First-principles data

| formula | symmetry | functional | result |
|---|---|---|---|
| orthorhombic Mg3Au2Zn9 | Immm | r²SCAN | average Bader volume per Mg atom 7.0 Å^3; average Bader volume per Au atom 25.8 Å^3; average Bader volume per Zn atom 17.9 Å^3 |
| monoclinic Tl2Mn2TiTe6 | C2/m | r2SCAN+rVV10 | average Bader volume per Tl atom 30.6 Å^3; average Bader volume per Mn atom 13.1 Å^3; average Bader volume per Ti atom 11.2 Å^3; average Bader volume per Te atom 38.2 Å^3 |
| monoclinic NaMn5Cl12 | C2/m | r2SCAN+U+rVV10 | average Bader volume per Na atom 8.6 Å^3; average Bader volume per Mn atom 10.9 Å^3; average Bader volume per Cl atom 29.1 Å^3 |
| hexagonal Ca5Al5Sn | P-6m2 | r²SCAN | average Bader volume per Ca atom 16.2 Å^3; average Bader volume per Al atom 27.7 Å^3; average Bader volume per Sn atom 58.5 Å^3 |
| Al2Se3 | Imm2 | r2SCAN+rVV10 | average Bader volume per Al atom 6.3 Å^3; average Bader volume per Se atom 37.1 Å^3 |
| monoclinic NbRu2P12 | C2/c | r²SCAN | average Bader volume per Nb atom 13.7 Å^3; average Bader volume per Ru atom 14.7 Å^3; average Bader volume per P atom 15.9 Å^3 |
| monoclinic TlSbCl4 | P2_1/c | r2SCAN+rVV10 | average Bader volume per Tl atom 30.0 Å^3; average Bader volume per Sb atom 22.4 Å^3; average Bader volume per Cl atom 29.1 Å^3 |
| NaTlZrF6 | P-31c | r²SCAN | average Bader volume per Na atom 8.3 Å^3; average Bader volume per Tl atom 32.8 Å^3; average Bader volume per Zr atom 9.9 Å^3; average Bader volume per F atom 18.2 Å^3 |